First-principles data

Sr2CoO4 (space group I4/mmm) by r²SCAN => V/N 13 Å^3/atom
AlHf$_{8}$Ge$_{14}$O$_{44}$(AsO$_{4}$) (space group P1), spin-paired calculation by r²SCAN => V/N 14 Å^3/atom
Bi4AuMo2ReO16 (space group P1) by r²SCAN => shear modulus of elasticity 17 GPa, modulus of elasticity 45 GPa
LiSr$_{2}$Si$_{3}$ (space group Fddd), elements: metals by r²SCAN => lowest antisite pair formation energy 0.91 eV